DFT results

Ag, nearest-neighbor V$_{\mathrm{Ag}}$–Mo$_{\mathrm{Ag}}$ pair, lowest-energy structure on the migration pathway | RPBE | local moment on the solute: 2.8 μB | change in the total moment from the defect: 3.7 μB
Ni [Fm-3m], Ge on Ni's site next to a vacancy of Ni, in the lowest form on its migration path | PBEsol | local moment on the solute: 0.0 μB | change in the total moment from the defect: -3.1 μB
alpha-Ti [P6$_{3}$/mmc], nearest-neighbor V$_{\mathrm{Ti}}$–Ni$_{\mathrm{Ti}}$ pair, lowest-energy structure on the migration pathway | r²SCAN | local moment on the solute: -0.1 μB | change in the total moment from the defect: 0.4 μB